DFT results

Cu2Mn4Ta4O15 (space group R-3c) | r2SCAN+U | net moment: 0.00 μB/atom
Ba3Ca2As3 (space group P6_3/mcm) | r2SCAN+rVV10 (remark: the magnetic order is undecided) | net moment: 0.12 μB/atom